WC gives Na2LiWO3F3 [R3, rhombohedral] (remark: doubtful: it includes the strain energy of another functional's geometry) an alloy formation enthalpy from the R3 parent compounds Na3WO3F3 and Li3WO3F3 of 8.018 meV atom⁻¹.

HSE06 hybrid DFT predicts that NaLi2WO3F3 [R3, rhombohedral] (remark: doubtful: it includes the strain energy of another functional's geometry) has an alloy formation enthalpy from the R3 parent compounds Na3WO3F3 and Li3WO3F3 of -1.376 meV atom⁻¹.